1. Al substituting for Ru at the Σ3 (112)[1-10] symmetric tilt grain boundary in CsCl-type RuAl, 1.15 solute atoms per nm²: RPBE (remark: not checked against measurements) segregation energy from the same sort of site in bulk RuAl (negative if bound) (most stable site) -0.51 eV